DFT results

compound, symmetry, system, method, average DOS within approximately ±0.4 eV of the Fermi level [states/eV per atom]
AuCuPd, P2/m, 1 + 1 superlattice, DFT (PBEsol), 0.435
Ti2Mo2CN, Imm2, -, AM05, 0.722